K3Tl3Bi2(101) surface in Cmcm | r2SCAN | E_surf 0.2 J m-2
Sc6Co5(100) surface in Immm | r2SCAN | E_surf 1.8 J m-2
Hg4ZnTe5(11-23) surface in R3m | r²SCAN+rVV10 | E_surf 0.3 J m-2
trigonal Cr5S6(0001) surface | r2SCAN | E_surf 0.8 J m-2
spinel MgRh2O4(100) surface | r2SCAN | E_surf 1.7 J m-2
Mg3Se2S(310) surface in Cmc2_1 | r2SCAN | E_surf 0.5 J m-2
SnIrTe(100) surface in P2_1/c | r²SCAN+rVV10 | E_surf 1.0 J m-2
Y10In3Bi3(10-10) surface in P-62m | r²SCAN+rVV10 | E_surf 1.2 J m-2
Ag2BeSiTe4(121) surface in I-4 | r²SCAN+rVV10 | E_surf 0.5 J m-2
Sc5HfC4(401) surface in C2/m | r2SCAN | E_surf 1.5 J m-2
Pd2Au3In3(0001) surface in P-62m | r²SCAN+rVV10 | E_surf 1.2 J m-2
KVO2(SO4)·H2O in P21/c, (10-2) surface | r2SCAN | E_surf 0.3 J m-2
TiV2Cr in Immm, (110) surface | r2SCAN | E_surf 2.5 J m-2
hexagonal antiperovskite Ba3SbN(11-20) surface | r²SCAN+rVV10 | E_surf 0.7 J m-2
Cs2SnTe5(101) surface in I4/mcm | r²SCAN+rVV10 (remark: may be polar) | E_surf 0.4 J m-2
La6IrO12(0001) surface in R-3 | r2SCAN | E_surf 0.7 J m-2
cadmium polonide (CdPo) in F-43m, (100)-oriented surface | r²SCAN+rVV10 | E_surf 0.3 J m-2
Bi2GeS4(11-20) surface in R3m | r²SCAN+rVV10 | E_surf 0.5 J m-2
Sc4Bi2O in I4/mmm, (001) surface | r2SCAN | E_surf 0.5 J m-2
ScIn3S6(0001) surface in R3 | r2SCAN | E_surf 0.3 J m-2
AgMg2InS4 in Cm, (11-1) surface | r2SCAN | E_surf 0.5 J m-2
CaCo2O4 in Pnma, (302) surface, no spin | r²SCAN+U | E_surf 2.2 J m-2
KInO(31-1) surface in C2/m | r²SCAN+rVV10 | E_surf 0.3 J m-2
MnAu5(011) surface in Pmmn | r2SCAN | E_surf 1.1 J m-2
PuNi3-type YIr3(01-15) surface | r2SCAN | E_surf 2.2 J m-2
barium azide (Ba(N3)2) in P2_1/m, (001)-oriented surface | r2SCAN | E_surf 0.2 J m-2
Ni6SiAs in Cmcm, (112) surface, no spin | r2SCAN | E_surf 1.9 J m-2
C54 titanium disilicide(010) surface | PBEsol | E_surf 2.2 J m-2
MgZnGe2As4(211) surface in I-4 | r²SCAN+rVV10 | E_surf 0.9 J m-2
SrAg2Se2 in P-3m1, (10-12) surface | r²SCAN+rVV10 | E_surf 0.5 J m-2
PbSiO4(301) surface in I-4 | r2SCAN (remark: may be polar) | E_surf 0.9 J m-2
Ca3Al2Sn2SiO12(001) surface in I4_1/acd | r2SCAN (remark: may be polar) | E_surf 2.0 J m-2